crystal & space group & method & remark & E$_{form}$ [eV atom⁻¹] \\
\hline
tetragonal Os$_2$NbMgC$_4$ & P4mm, no. 99 & DFT-LDA & doubtful: it includes the strain energy of another functional's geometry & 0.5 \\
orthorhombic Ti$_2$HfZrSi$_4$ & Pmmm, no. 47 & PET-MAD-S 1.6 (machine-learned potential) & - & -0.5 \\
monoclinic LaB$_3$O$_6$ & C2, no. 5 & DFT (PBE) & - & -2.7 \\
trigonal NiMnCs$_2$I$_6$ & P-3m1, no. 164 & DFT (PBE) & - & -0.9 \\
Si2As2O & Cmc21 & SevenNet-l3i5 (machine-learned potential) & - & -0.6 \\
Pt2Ni2Ga3Al3 & Pm & RPBE & - & -0.6 \\
MgCu2-type V$_2$Zr & - & PET-OMAD-S (machine-learned potential) & - & 0.0 \\
PtIr & P-3m1 & SCAN & doubtful: it includes the strain energy of another functional's geometry & 0.1 \\
NdCo9Si4 & I4/mcm & DFT (PBE) & - & -0.5 \\
rhombohedral SnTi$_2$MnO$_6$ & R3, no. 146 & DFT (PBEsol) & - & -2.4 \\
Hg2ZnSe3 & C2 & PBE+D3 & doubtful: it includes the strain energy of another functional's geometry & -0.3 \\
monoclinic TiWO$_4$ & P2/c, no. 13 & r2SCAN meta-GGA & doubtful: it includes the strain energy of another functional's geometry & -2.7 \\